Computed values

We ran r²SCAN+rVV10 on polar o-Hf0.25Zr0.75O2 with 6.25% of the cations replaced by Ti (0 GPa, Zr23Hf7Ti2O64 quasirandom supercell, single configuration, single domain, 1-axis on the long axis, 3-axis on the polarization vector as defined from cubic fluorite) (remark: not checked against measurements) and found that its elastic stiffness C44 is 87 GPa, its elastic stiffness C55 is 82 GPa and its elastic stiffness C66 is 125 GPa.
When polar orthorhombic HfO2 (space group Pca2_1) with 6.25% of the cations replaced by Sc and 6.25% by V (0 GPa, Hf28Sc2V2O64 quasirandom supercell, single configuration, single domain, 1-axis on the long axis, 3-axis on the polarization vector as defined from cubic fluorite) is calculated with r²SCAN+rVV10 (remark: not checked against measurements), the elastic stiffness C44 is 81 GPa, the elastic stiffness C55 is 71 GPa and the elastic stiffness C66 is 111 GPa.
When polar orthorhombic ZrO2 (space group Pca2_1) with 6.25% of the cations replaced by Sc and 3.12% by W (0 GPa, Zr29Sc2WO64 quasirandom supercell, single configuration, single domain, 1-axis on the long axis, 3-axis on the polarization vector as defined from cubic fluorite) is calculated with r2SCAN (remark: not checked against measurements), the elastic stiffness C44 is 84 GPa, the elastic stiffness C55 is 77 GPa and the elastic stiffness C66 is 116 GPa.
We ran r²SCAN+rVV10 on polar orthorhombic (Pca21) Hf0.5Zr0.5O2 with Zn on 6.25% of the cation sites and W on 6.25% of the cation sites (stress-free, one quasi-random Hf14Zr14Zn2W2O64 cell, single domain, axis 1 the long one and 3 along the polarization as counted from fluorite) (remark: not checked against measurements) and found that its elastic stiffness C44 is 84 GPa, its elastic stiffness C55 is 83 GPa and its elastic stiffness C66 is 111 GPa.
We ran HSE06 on La,Cl-codoped polar orthorhombic Hf0.5Zr0.5O2 (Pca2₁) with La on 6.25% of cation sites and Cl on 3.12% of anion sites (0 GPa, Hf15Zr15La2O62Cl2 quasirandom supercell, single configuration, single domain, 1-axis on the long axis, 3-axis on the polarization vector as defined from cubic fluorite) (remark: not checked against measurements) and found that its elastic stiffness C44 is 79 GPa, its elastic stiffness C55 is 78 GPa and its elastic stiffness C66 is 114 GPa.
We ran r2SCAN on polar o-phase ZrO2 (Pca2_1) doped with Sr on 3.12% of cation sites, with 1.56% of the O sites vacant for charge compensation and a further 3.12% vacant uncompensated (0 GPa, Zr31SrO61 quasirandom supercell, single configuration, single domain, 1-axis on the long axis, 3-axis on the polarization vector as defined from cubic fluorite) (remark: not checked against measurements) and found that its elastic stiffness C44 is 79 GPa, its elastic stiffness C55 is 72 GPa and its elastic stiffness C66 is 102 GPa.
We ran LDA on polar orthorhombic HfO2 (space group Pca2_1) with 3.12% of the cations replaced by Ca and 3.12% by Mo (0 GPa, Hf30CaMoO64 quasirandom supercell, single configuration, single domain, 1-axis on the long axis, 3-axis on the polarization vector as defined from cubic fluorite) (remark: not checked against measurements) and found that its elastic stiffness C44 is 92 GPa, its elastic stiffness C55 is 96 GPa and its elastic stiffness C66 is 137 GPa.
We ran r²SCAN+rVV10 on polar o-HfO2 with 6.25% of the cations replaced by Sn ((001)-oriented film, ε = 0% (biaxial), one Hf30Sn2O64 special quasirandom structure, monodomain, x1 along the long cell axis, x3 along P referenced to fluorite) (remark: not checked against measurements) and found that its elastic stiffness C44 is 98 GPa, its elastic stiffness C55 is 93 GPa and its elastic stiffness C66 is 139 GPa.
When anion-doped polar o-HfO2 with 1.56% of the anion sites occupied by C and 1.56% of the O sites vacant as charge compensation (stress-free Hf32CO62 cell, monodomain, 1 = long axis, 3 = polarization direction with fluorite as the nonpolar reference) is calculated with r2SCAN (remark: not checked against measurements), the elastic stiffness C44 is 89 GPa, the elastic stiffness C55 is 83 GPa and the elastic stiffness C66 is 119 GPa.
When polar orthorhombic Hf0.5Zr0.5O2 (space group Pca2_1) with 3.12% of the cations replaced by Ba and 3.12% by W (0 GPa, Hf15Zr15BaWO64 quasirandom supercell, single configuration, single domain, 1-axis on the long axis, 3-axis on the polarization vector as defined from cubic fluorite) is calculated with r²SCAN+rVV10 (remark: not checked against measurements), the elastic stiffness C44 is 87 GPa, the elastic stiffness C55 is 82 GPa and the elastic stiffness C66 is 120 GPa.
We ran PBEsol on polar orthorhombic Hf0.5Zr0.5O2 (space group Pca2_1) with 12.5% of the cations replaced by Sc and 6.25% by W (0 GPa, Hf13Zr13Sc4W2O64 quasirandom supercell, single configuration, single domain, 1-axis on the long axis, 3-axis on the polarization vector as defined from cubic fluorite) (remark: not checked against measurements) and found that its elastic stiffness C44 is 81 GPa, its elastic stiffness C55 is 76 GPa and its elastic stiffness C66 is 113 GPa.
We ran PBEsol on polar o-Hf0.5Zr0.5O2 with 12.5% of the cations replaced by Pr and 3.12% of the O sites left vacant as compensation (0 GPa, Hf14Zr14Pr4O62 quasirandom supercell, single configuration, single domain, 1-axis on the long axis, 3-axis on the polarization vector as defined from cubic fluorite) (remark: not checked against measurements) and found that its elastic stiffness C44 is 69 GPa, its elastic stiffness C55 is 55 GPa and its elastic stiffness C66 is 91 GPa.